Calculated properties

With r2SCAN, we obtain for Sm-doped m-ZrO2 (P21/c), 12.5 cat% Sm, with 3.12% compensating O vacancies (stress-free, one quasi-random Zr28Sm4O62 cell) (remark: not checked against measurements) a smallest pseudocubic lattice constant of 5.209 Å, a second-longest pseudocubic lattice parameter of 5.261 Å and a maximum pseudocubic lattice parameter of 5.366 Å.

With r²SCAN+rVV10//rev-vdW-DF2, we obtain for the reaction chd* → cyclo[CH2CHCHCHCHCH]* + H* on Ru(0001) precovered with 9.8 O per nm² (1.02 nm² cell, chd: 1,3-cyclohexadiene) (remark: the same calculation in rev-vdW-DF2 missed its lab check on clean surfaces' barriers; an adsorbed state may be short-lived) a reverse reaction barrier with respect to separately adsorbed products of 0.64 eV.